Calculated properties

At the TPSS level, BaPb (Cmcm) (remark: doubtful: it includes the strain energy of another functional's geometry) shows a formation energy from the elements of -0.58 eV/atom. Measurements on it find a formation enthalpy of -150 kJ/mol.
At the r2SCAN level, CoSi (Pmmn, No. 59) (remark: doubtful: it includes the strain energy of another functional's geometry) shows a formation energy from the elements of -0.29 eV/atom. When CoSi (P213) is measured, the formation enthalpy is -0.52 eV/atom (298 K).
At the PET-OMat-S (machine-learned potential) level, Ce2Cl3Br3 (Pm, No. 6) shows a formation energy from the elements of -2.24 eV/atom.
According to MACE-MPA-0 (machine-learned potential), Pb3ZrTi2O9 (Cmmm) (at 4.5 GPa) has a volume per atom of 13.0 A^3/atom.